Simulation summary

| formula | symmetry | case | theory | remark | result |
|---|---|---|---|---|---|
| SiO₂ on 4H-SiC(0001) and (000-1) | - | Si atom (bonded to 4 C at 1.81 to 1.90 Å; bonded to the added C; 5.8 Å into the 4H-SiC from the interface at the Si face (0001) of 4H-SiC) at interstitial C (charge -2; 6.6 Å into the 4H-SiC from the interface at the Si face (0001) of 4H-SiC) in a stack | PBEsol ΔSCF on HSE06 geometries | atoms' shifts narrowly missed their lab check; one small model of the interface; the frozen core made Si's shifts 12% too large in test molecules | Si 2p chemical shift relative to the same atom in the absence of the defect -1.00 eV; Si 2p binding-energy shift excluding final-state screening, vs. the same atom with no defect -0.94 eV; Si 2p chemical shift due to final-state effects, relative to the same atom in the defect-free system -0.06 eV |
| HfO₂/SiO₂/(001) Si heterostructure | - | Si atom (bonded to 1 O at 1.69 Å and 3 Si at 2.34 to 2.54 Å; 1.3 Å from the defect's centre; 0.5 Å into the Si from the Si/SiO2 interface at the channel's lower face) at an O vacancy (charge 0; 0.2 Å into the Si from the Si/SiO2 interface at the channel's lower face) in a stack | PBEsol ΔSCF on HSE06 geometries | atoms' shifts narrowly missed their lab check; one small model of the interface; the frozen core made Si's shifts 12% too large in test molecules | Si 2p BE shift (zero at the mean line inside defect-free Si) 1.12 eV; initial-state contribution to the Si 2p core-level shift relative to the mean line position inside the defect-free Si 0.89 eV; final-state contribution to the Si 2p core-level shift relative to the mean line inside defect-free Si 0.23 eV |
| 4H-SiC | P63mc | Rh on Si's site, 4H polytype, charge +1, on the Si site with 4 C at 1.89 to 1.90 Å, atom: Si with 4 C at 1.88 to 1.90 Å, 3.1 Å from the defect | PBEsol ΔSCF on r2SCAN geometries | such values missed their lab check; the frozen core may make Si's shifts 10 to 20% too large | silicon 2p core-electron binding energy minus its value at the same site in the defect-free lattice 0.33 eV; Si 2p BE shift referenced to the mean over Si sites in the pristine host 0.35 eV |
| SiO₂/Si₃N₄ interface | - | Si atom (bonded to 3 O at 1.65 to 1.68 Å and 1 Si at 2.38 Å; 1.3 Å from the defect's centre; 1.5 Å into the amorphous SiO2 from the interface) at an O vacancy (charge -1; spin moment 1 μB; 0.4 Å into the amorphous SiO2 from the interface) in a stack | HSE06 ΔSCF | atoms' shifts narrowly missed their lab check; one small model of the interface; the mean of any spin-split line; the carrier is trapped on other atoms nearby; the frozen core made Si's shifts 12% too large in test molecules | Si 2p chemical shift relative to the same atom in the absence of the defect -1.52 eV |